Calculations on CH3CH2C* on Ru(0001) with r2SCAN+rVV10//rev-vdW-DF2 (remark: the same calculation in rev-vdW-DF2 missed its lab check) yield a formation energy relative to CH4(g) and H2(g) of 1.47 eV.

With PBE0-D3(BJ) on r2SCAN+rVV10 geometries, we obtain for one H2O molecule in amorphous SiO2 of ordinary density, built by bond switching (at one cell's lowest site, centred 2.67 Å from the nearest atom of the undisturbed glass, closest contact H to O 1.87 Å) (remark: not checked against measurements; the glass is a bond-switching model) a ΔE_sol (free gas → dissolved state, negative if exothermic) of -0.49 eV.

With r2SCAN ΔSCF on r2SCAN+rVV10 geometries, we obtain for a surface Mo atom (bonded to H, O and 10 Mo; 1.1 Å below the adsorbate-free surface's top heavy atom) beside the adsorbed product of the step H2O → OH* + H* (H2O dissociates at a bond to H) on Mo(110), with half a layer of O in threefold hollows (2×1) (coverage 0.89 per nm²) (remark: the product may have lower forms) a binding energy of the Mo 3d5/2 photoemission line (zero at the Fermi level, calibrated using one measured line) of 228.12 eV, a Mo 3d5/2 CLS relative to the substrate component of 0.23 eV, an initial-state Mo 3d5/2 chemical shift referenced to the substrate signal of 0.29 eV and a final-state (screening) contribution to the Mo 3d5/2 binding energy shift from the substrate line of -0.06 eV.

Calculations on interstitial Mo in zinc-blende GaAs (F-43m) with hybrid DFT (HSE06) (remark: a lower state may be missing; this method missed its lab check on levels) yield a luminescence band width at 300 K for capture of a hole by the defect with charge 0 of 0.23 eV.

Calculations on the gas-phase dissociative ionization e⁻ + Zr(NMe2)(OH)2 → Zr(NMe2)(OH)⁺ + OH + 2 e⁻ with ωB97M-V//ωB97X-D3(BJ) (remark: not checked against measurements) yield a 0 K thermochemical limit for the reaction of 11.35 eV.

Calculations on vacancy-compensated Y-doped Hf0.25Zr0.75O2 (monoclinic, P21/c) with 12.5% Y on cation sites and 3.12% vacancies on O sites (zero pressure, one Zr21Hf7Y4O62 SQS) with DFT (PBEsol) yield a mean static k value at fixed strain of 19.6, a lowest principal static dielectric constant at constant strain of 16.9, a median principal value of the static relative permittivity tensor, constant strain of 20.0 and a largest principal static relative permittivity ε^S of 21.8.

With harmonic transition-state theory on RPBE//rev-vdW-DF2, we obtain for the reaction Ti(N(CH3)2)2* → Ti(CH3NCH2)(N(CH3)2)* + H* on Al-terminated Al3Ti(110) (remark: the barrier may be too low, as DFT didn't follow the whole path) a lg(k_fwd/s⁻¹) at 200 °C of 7.6, a lg(k_fwd/s⁻¹) at 300 °C of 8.5 and a lg(k_fwd/s⁻¹) at 400 °C of 9.0.

Calculations on the gas-phase dissociative ionization e⁻ + AlMe(AsH3) → AlMe + AsH3⁺ + 2 e⁻ with r2SCAN-D4//ωB97X-D3(BJ) (remark: not checked against measurements) yield a 0 K thermochemical limit for the reaction of 9.82 eV.

Calculations on a C atom (bonded to H, 2 C and Mg; one of 5 alike) of intact adsorbed MgCp2 on hydroxylated monoclinic HfO2 (-111) facet with 2.3 terminal OH and 2.3 μ-OH groups per nm² (θ = 0.76 nm⁻²) with r2SCAN ΔSCF on r2SCAN+rVV10 geometries (remark: its lab check passed, but had no case like this; partly dissociated, with a bond stretched by over 18%) yield a C 1s core ionization energy (relative to the vacuum level of the surface with no adsorbate, calibrated using one experimental peak) of 288.50 eV.

Calculations on the Si etch reaction in which OH⁻(aq) accompanied by N(CH3)4⁺(aq) cleaves the Si-Si bond of the model cluster Si(SiH3)2(OH)-SiH3 (microsolvated by 3 additional H2O, c(preassociated etchant) = 1 mol/L, associative path) with LC-ωPBE-D3(BJ)/SMD//B3LYP-D4 (remark: this method missed its lab check) yield a product-complex free energy at 25 °C, referenced to the free reactants of -85.4 kJ/mol.

With DFT (r2SCAN), we obtain for defect complex of an oxygen vacancy and an added sulfur atom near the a-Al2O3/a-InGaZnO4 heterointerface (in the amorphous InGaZnO4, 0.2 Å away from interface 1) (remark: one site in one model; a lower structure may be missing; not checked against measurements) a S binding energy at fixed charge state q = +2 (free-atom reference, positive = bound) of 2.40 eV and a sulfur binding energy (positive when bound, relative to the free atom) for EF at the bottom of the conduction band of amorphous InGaZnO4 of 2.83 eV.

Calculations on a Ga atom (bonded to 4 O; 3.72 Å from the defect) at an O vacancy holding one H (charge +1; as H on metal; the missing O was bonded to 3 In and 1 Ga; nearest metals Ga at 1.8 Å, In at 2.3 Å, In at 2.4 Å, Ga at 3.2 Å and In at 3.3 Å) in non-crystalline In-Ga oxide of metal composition In:Ga = 1:1 with HSE06 on r2SCAN geometries (remark: such values missed their lab check; a learned potential made the glass) yield a ⁷¹Ga quadrupolar coupling constant C_Q of 9.7 MHz.

With rev-vdW-DF2 on r2SCAN+rVV10 geometries, we obtain for one Cr atom on free-standing monolayer 1H-MoS2 with two S vacancies, one in each face and as close as they can be (remark: the same calculation in r2SCAN+rVV10 missed its lab check; the top is a crossing of two electronic states) a transition-state energy for penetration relative to the free atom of -0.39 eV and an energy at the through-sheet saddle point with respect to an adatom on the defect-free sheet of 1.00 eV.

With r2SCAN on r2SCAN+rVV10 geometries, we obtain for a surface Si atom (bonded to 4 Ni and Si, and to C of the adsorbate; level with the adsorbate-free surface's top heavy atom) beside intact adsorbed COS on NiSi(010) (clean surface, Pnma indexing, b = shortest axis) (θ = 0.89 nm⁻²) (remark: the thin slab distorts; the surface is metastable, as it has a lower form) a Si Bader charge (ground state) of 0.91 e and a net Bader charge of the core-ionized silicon atom, core-hole charge included of 0.07 e.

Calculations on a Si vacancy (charge -2; 0.6 Å into the Si from the interface; nearest its centre are Si at 0.7 Å, O at 1.0 Å and O at 1.9 Å) in a stack of Si4O5N2/Si(001) stack with PBEsol on HSE06 geometries (remark: atoms' shifts narrowly missed their lab check; one small model of the interface; atoms move off their sites) yield a defect-induced initial-state Si 2p binding-energy shift for one atom 3.8 Å from the defect center (lower-valued of 2 site types at that distance) of -0.72 eV, an initial-state ΔBE(Si 2p) due to the defect (single atom, higher ΔBE of 2 site types 3.8 Å from defect center) of -0.58 eV, a defect-induced O 1s core-level binding-energy shift without final-state effects, for an individual atom 3.8 Å from the defect centre of -0.56 eV, a defect-induced Si 2p core-level binding-energy shift without final-state effects, for an individual atom 4.0 Å from the defect centre of -0.61 eV and a defect-induced O 1s core-level binding-energy shift without final-state effects, for an individual atom 4.0 Å from the defect centre of -0.56 eV.

With DFT (r2SCAN), we obtain for an O atom (bonded to 2 In and 2 Zn; 2.79 Å from the defect) at interstitial H (charge +1; as a hydroxyl; nearest metals Zn at 2.5 Å, Zn at 2.6 Å, In at 2.8 Å, Zn at 2.9 Å and Zn at 3.0 Å) in amorphous 2:1:2 indium-gallium-zinc oxide (remark: not checked against measurements; a learned potential made the glass; without the cell's charged background, about 0.2 eV higher per unit of positive charge; with the core hole its sign may differ) an initial-state O 1s core-level shift (CLS) from the mean O binding energy in the defect-free film of 0.35 eV and an initial-state oxygen 1s core-electron binding energy minus that of the same atom without the defect of 0.05 eV.